Simulation summary

interstitial N at the coincidence interface of C54 TiSi2(001) with N-terminated TiN(111), one solute atom per 1.38 nm², matched at 7:19 surface cells, rotated by 4.2°, TiN strained by -3.1% and -3.6%, with a the shortest axis and c the longest by r²SCAN (remark: not checked against measurements; an idealized interface, with no sites tried inside the TiN) → segregation energy for the energetically preferred site, interstitial solute in bulk TiSi₂ as reference (negative = stable segregation) -1.80 eV